According to HSE06, interstitial Au in wurtzite GaN [P63mc] (in its lowest form at each charge) (remark: not checked against measurements) has a ΔV$_{rel}$ (q = +1, E$_{F}$ = E$_{V}$) of 23.2 Å3, a relaxation volume in charge state +1 with the Fermi level at the conduction band minimum of 29.3 Å3, a change in formation energy per unit tensile biaxial strain in the (001) plane for charge state +1 with the Fermi level at the valence band maximum of -396 meV/%, a dE_f/dε for uniaxial stress ∥ [100] (ε > 0 in tension, q = +1, E$_{F}$ = E$_{VBM}$, min. over orientations) of -163 meV/% and a max. dE_f/dε over orientations (uniaxial stress ∥ [100], tensile ε > 0, q = +1, E$_{F}$ = E$_{VBM}$) of -78 meV/%.

At the r2SCAN level, the $\mathrm{C_{i}}$ defect in Cu (most stable configuration on the diffusion path) (remark: the same calculation in PBEsol missed its lab check) shows a trace of the relaxation volume tensor of 9.4 Å3.

According to r2SCAN, F on O's site next to N on O's site in InGaZnO4 [P2/m] (with its cations ordered, in its lowest form at each charge) (remark: the pair may not be bound; not checked against measurements) has a ΔV$_{rel}$ (q = +3, E$_{F}$ = E$_{V}$) of 18.9 Å3 and a relaxation volume in charge state +3 with the Fermi level at the conduction band minimum of 28.4 Å3.

At the r2SCAN level, the $\mathrm{Au_{i}}$ defect in AuAl$_{2}$ [Fm-3m, #225] (in an interstitial hole (non-split), lowest formation energy among the sites found) shows a relaxation volume V$_{rel}$ calculated with a supercell of 96 lattice sites of 10.8 Å3 and a Bader charge on the interstitial Au atom of -1.52 e.

According to r2SCAN, the $\mathrm{F_{O}}$–$\mathrm{W_{Hf}}$ center in ordered Hf$_{0.5}$Zr$_{0.5}$O$_{2}$ [Pc, #7] (ordered alloy, lowest-energy configuration for each charge state) (remark: not checked against measurements) has a ΔV$_{rel}$ (q = +1, E$_{F}$ = E$_{V}$) of -1.8 Å3 and a relaxation volume in charge state +1 with the Fermi level at the conduction band minimum of 0.3 Å3.

According to HSE06, C on N's site next to a vacancy of N in β-Si3N4 [P63/m] (in its lowest form at each charge) (remark: not checked against measurements) has a ΔV$_{rel}$ (q = +2, E$_{F}$ = E$_{V}$) of 9.0 Å3, a relaxation volume in charge state +2 with the Fermi level at the conduction band minimum of 13.4 Å3, a change in formation energy per unit tensile biaxial strain in the (001) plane for charge state +2 with the Fermi level at the valence band maximum of -344 meV/%, a dE_f/dε for uniaxial stress ∥ [100] (ε > 0 in tension, q = +2, E$_{F}$ = E$_{VBM}$, min. over orientations) of -157 meV/% and a max. dE_f/dε over orientations (uniaxial stress ∥ [100], tensile ε > 0, q = +2, E$_{F}$ = E$_{VBM}$) of -65 meV/%.

According to HSE06, the $\mathrm{B_{C}}$–$\mathrm{N_{C}}$ center in 3C-SiC [F-43m, #216] (energetically preferred configuration in each charge state) (remark: not checked against measurements) has a ΔV$_{rel}$ (q = +1, E$_{F}$ = E$_{V}$) of 1.9 Å3, a relaxation volume in charge state +1 with the Fermi level at the conduction band minimum of 1.5 Å3, a min. slope of formation energy vs. (001) biaxial tensile strain across orientational variants of the defect, q = +1, E$_{F}$ = VBM of -62 meV/%, a (dE_f/dε_∥)_max over orientations, (001) biaxial strain, tension positive, q = +1, E$_{F}$ = E$_{VBM}$ of 15 meV/%, a dE_f/dε for uniaxial stress ∥ [110] (ε > 0 in tension, q = +1, E$_{F}$ = E$_{VBM}$, min. over orientations) of -34 meV/% and a max. dE_f/dε over orientations (uniaxial stress ∥ [110], tensile ε > 0, q = +1, E$_{F}$ = E$_{VBM}$) of 50 meV/%.

According to HSE06, the $\mathrm{Cl_{N}}$ defect in AlN (energetically preferred configuration in each charge state) (remark: not checked against measurements) has a ΔV$_{rel}$ (q = +2, E$_{F}$ = E$_{V}$) of 11.8 Å3, a relaxation volume in charge state +2 with the Fermi level at the conduction band minimum of 25.8 Å3, a change in formation energy per unit tensile biaxial strain in the (001) plane for charge state +2 with the Fermi level at the valence band maximum of -61 meV/% and a dE^f/dε under [100] uniaxial tension, charge state +2, E$_{F}$ = E$_{V}$ of -22 meV/%.

At the r2SCAN level, Os vacancy in OsAl [Pm-3m] shows a relaxation volume V$_{rel}$ calculated with a supercell of 108 lattice sites of -2.2 Å3.

According to DD-r2SCAN, the $\mathrm{N_{O}}$–$\mathrm{V_{Ga}}$ center in monoclinic Ga$_{2}$O$_{3}$ (energetically preferred configuration in each charge state) (remark: not checked against measurements) has a ΔV$_{rel}$ (q = +4, E$_{F}$ = E$_{V}$) of 3.9 Å3, a relaxation volume in charge state +4 with the Fermi level at the conduction band minimum of 32.6 Å3, a change in formation energy per unit tensile biaxial strain in the (001) plane for charge state +4 with the Fermi level at the valence band maximum of 10 meV/% and a dE^f/dε under [100] uniaxial tension, charge state +4, E$_{F}$ = E$_{V}$ of -26 meV/%.

According to DD-r2SCAN, the $\mathrm{Ti_{Hf}}$–$\mathrm{V_{O}}$ center in ferroelectric orthorhombic HfO$_{2}$ (energetically preferred configuration in each charge state) (remark: not checked against measurements) has a ΔV$_{rel}$ (q = +1, E$_{F}$ = E$_{V}$) of -2.7 Å3 and a relaxation volume in charge state +1 with the Fermi level at the conduction band minimum of -0.9 Å3.

According to r2SCAN, off-center C on Si's site in W$_{5}$Si$_{3}$ [I4/mcm, #140] (Wyckoff position 8h, occupied by Si) has a relaxation volume V$_{rel}$ calculated with a supercell of 192 lattice sites of -4.8 Å3, a nearest defect atom–W distance of 2.29 angstrom, an off-center displacement of the C defect atom of 0.66 angstrom and a Q$_{Bader}$(C), defect atom of -1.39 e.

According to HSE06, the $\mathrm{F_{i}}$ defect in zinc-blende Si$_{0.5}$Ge$_{0.5}$ (alloy with ordered site occupancies, in the most stable geometry found along its diffusion pathway) (remark: not checked against measurements) has a ΔV$_{rel}$ (q = -1, E$_{F}$ = E$_{V}$) of 6.1 Å3 and a relaxation volume in charge state -1 with the Fermi level at the conduction band minimum of 8.9 Å3.

According to HSEsol, the $\mathrm{Al_{Ge}}$ defect in argutite (GeO$_{2}$) (energetically preferred configuration in each charge state) (remark: not checked against measurements) has a ΔV$_{rel}$ (q = -1, E$_{F}$ = E$_{V}$) of 0.0 Å3, a relaxation volume in charge state -1 with the Fermi level at the conduction band minimum of -8.3 Å3, a change in formation energy per unit tensile biaxial strain in the (001) plane for charge state -1 with the Fermi level at the valence band maximum of -8 meV/% and a dE^f/dε under [100] uniaxial tension, charge state -1, E$_{F}$ = E$_{V}$ of -2 meV/%.

According to r2SCAN, Hf on Rh's site in Rh [Fm-3m] (remark: the same calculation in PBEsol missed its lab check) has a trace of the relaxation volume tensor of 5.7 Å3, a slope of the defect formation energy versus biaxial strain in the (111) plane (tensile positive) of -146 meV/% and a formation energy change per unit tensile strain under [100] uniaxial stress of -39 meV/%.

According to DD-r2SCAN, the $\mathrm{Fe_{Si}}$ defect in Si (energetically preferred configuration in each charge state) (remark: the spin is unsure) has a relaxation volume ΔV$_{rel}$ of the 0 charge state of 1.4 Å3, a minimum dE_f/dε over defect orientations for biaxial tensile strain in the (001) plane, charge state 0 of -31 meV/%, a maximum dE_f/dε over defect orientations for biaxial tensile strain in the (001) plane, charge state 0 of 28 meV/%, a minimum ∂E$_{form}$/∂ε over orientations, uniaxial tension along [110] with lateral relaxation, charge state 0 of -14 meV/% and a dE_f/dε for uniaxial stress ∥ [110] (ε > 0 in tension, q = 0, max. over orientations) of 13 meV/%.

According to PBEsol, the $\mathrm{Cu_{i}}$ defect in bixbyite In$_{2}$O$_{3}$ (most stable configuration on the diffusion path) (remark: a rival form or path lies close; not checked against measurements) has a ΔV$_{rel}$ (q = +2, E$_{F}$ = E$_{V}$) of 8.8 Å3 and a relaxation volume in charge state +2 with the Fermi level at the conduction band minimum of 19.5 Å3.

According to HSE06, the $\mathrm{V_{Sn}}$–$\mathrm{H_{i}}$ center in rutile SnO$_{2}$ (energetically preferred configuration in each charge state) (remark: not checked against measurements) has a ΔV$_{rel}$ (q = -2, E$_{F}$ = E$_{V}$) of 7.3 Å3 and a relaxation volume in charge state -2 with the Fermi level at the conduction band minimum of -10.3 Å3.

At the r2SCAN level, Ge on Si's site in Si2N2O [Cmc21] (in its lowest form at each charge) (remark: not checked against measurements) shows a relaxation volume ΔV$_{rel}$ of the 0 charge state of 4.3 Å3, a strain derivative of the formation energy in charge state 0 under tensile biaxial strain in the (001) plane of -61 meV/% and a strain derivative of the defect formation energy under uniaxial tension along [100], charge state 0 of -27 meV/%.

According to DD-r2SCAN, interstitial H next to interstitial H in rhombohedral LaAlO3 [R-3c] (in its lowest form at each charge) (remark: rough, as the host's stress is far from linear; not checked against measurements) has a ΔV$_{rel}$ (q = +2, E$_{F}$ = E$_{V}$) of 7.8 Å3, a relaxation volume in charge state +2 with the Fermi level at the conduction band minimum of 5.2 Å3, a change in formation energy per unit tensile biaxial strain in the (001) plane for charge state +2 with the Fermi level at the valence band maximum of -152 meV/%, a dE_f/dε for uniaxial stress ∥ [100] (ε > 0 in tension, q = +2, E$_{F}$ = E$_{VBM}$, min. over orientations) of -106 meV/% and a max. dE_f/dε over orientations (uniaxial stress ∥ [100], tensile ε > 0, q = +2, E$_{F}$ = E$_{VBM}$) of 86 meV/%.

According to r2SCAN, O migration by the interstitial mechanism in RhSi [Pnma] (at the highest saddle for diffusion in three dimensions, O next to 2 Si and 2 Rh) (remark: rough, from a coarse k-mesh) has a trace of the relaxation volume tensor of 9.8 Å3.

According to r2SCAN, the $\mathrm{Sc_{i}}$ defect in Al$_{3}$Sc [Pm-3m, #221] (in an interstitial hole (non-split), lowest formation energy among the sites found) has a relaxation volume V$_{rel}$ calculated with a supercell of 108 lattice sites of 40.1 Å3.

At the RPBE level, the $\mathrm{Ru_{Ti}}$ defect in alpha-Ti (remark: the same calculation in PBEsol missed its lab check) shows a trace of the relaxation volume tensor of -4.5 Å3, a slope of the defect formation energy versus biaxial strain in the (001) plane (tensile positive) of 17 meV/%, a lowest slope of formation energy vs. tensile strain among defect orientations, uniaxial stress along [100] of -56 meV/% and a strain sensitivity of the defect formation energy under [100] uniaxial tensile stress, signed maximum over orientations of 36 meV/%.

At the RPBE level, the $\mathrm{Nb_{Ti}}$ defect in TiN (remark: not checked against measurements) shows a trace of the relaxation volume tensor of 2.7 Å3, a slope of the defect formation energy versus biaxial strain in the (001) plane (tensile positive) of -67 meV/% and a formation energy change per unit tensile strain under [100] uniaxial stress of -27 meV/%.